Calculations on MnFe4Co2 [Fmm2] (+1.6% biaxial strain in the (001) plane) with MEAM (force field) yield a cell volume per atom of 11.9 Å^3/atom.

With PET-OMat-S (machine-learned potential), we obtain for Ca3Pb [Pm-3m] (-1% biaxial strain in the (110) plane) a cell volume per atom of 32.5 Å^3/atom.

Calculations on Ba6O10SiSn [I-42m] with rigid-ion Morse (force field) yield a cell volume per atom of 17.9 Å^3/atom.

With rigid-ion Morse (force field), we obtain for SnSiO4 [Cmmm] (-3% biaxial strain in the (001) plane) a cell volume per atom of 9.7 Å^3/atom.